Computed values

In5AlP6 (space group No. 115), at 3 gigapascals by DFT-PBEsol => volumetric strain -3.860 %
Mn5Fe5B4Si2 (space group No. 8), biaxially strained by -2% in the (001) plane by DFT-PBEsol => mean atomic volume 9.3 A^3/atom